Simulation summary

When monoclinic Ba3AgGa (#12) is calculated with r²SCAN, the Ag-site Vzz is -3.66 ×10²¹ V/m², the electric field gradient asymmetry η at the silver nucleus is 0.53, the Ga-site Vzz is 5.87 ×10²¹ V/m², the electric field gradient asymmetry η at the gallium nucleus is 0.82, the modulus of the gallium nuclear quadrupole coupling e²Qq/h is 24.3 MHz and the highest zero-field quadrupole resonance frequency of the Ga nuclei is 13.4 MHz.
We ran r²SCAN on TaFe2Pd (P4/mmm) and found that its Pd-site Vzz is -3.10 ×10²¹ V/m², its electric field gradient asymmetry η at the palladium nucleus is 0.00, its modulus of the palladium nuclear quadrupole coupling e²Qq/h is 49.5 MHz and its highest zero-field quadrupole resonance frequency of the Pd nuclei is 14.9 MHz.
When monoclinic La8PtCu2 (#12) is calculated with r²SCAN, the Cu-site Vzz is -2.70 ×10²¹ V/m², the electric field gradient asymmetry η at the copper nucleus is 0.63, the modulus of the copper nuclear quadrupole coupling e²Qq/h is 14.4 MHz and the highest zero-field quadrupole resonance frequency of the Cu nuclei is 7.65 MHz.
When C8H16O5Sn (C2/c) is calculated with r²SCAN+rVV10, the Sn-site Vzz is -56.8 ×10²¹ V/m² and the electric field gradient asymmetry η at the tin nucleus is 0.12.